DFT results

DFT (LDA) run on tetragonal Hf2Co2Au (P4/mbm), (100) surface plane, 10.4 Å thin film finished: workfunction = 4.1 eV
DFT-r2SCAN run on Ti3TaIn2C2 (P3m1), (11-20) surface, 6.2 Å film finished: workfunction = 3.6 eV